| compound | space group | system | functional | E<sub>surf</sub> [J m-2] | expt. |
|---|---|---|---|---|---|
| Zn2SiO4-III | Pnma | (210) surface | r²SCAN | 0.82 | - |
| Mo4N2H | I-4m2 | (100) surface | r²SCAN | 1.75 | - |
| 6H-GaP | P63mc | (10-10) surface | r²SCAN | 1.00 | GaP (F-43m): surface energy = 0.94 J/m² ((110) face, fracture energy, fracture experiments) |
| Al<sub>3</sub>IrNb<sub>2</sub> | P6<sub>3</sub>/mmc | (20-21)-oriented surface | GGA-PBEsol | 2.33 | - |